Computed values

Compound  Space group  System  Method  Theoretical band gap Eg [eV]
ordered Hf0.25Zr0.75O2  P-4m2, tetragonal  uniaxial strain ε = -3% along [001]  r²SCAN  4.4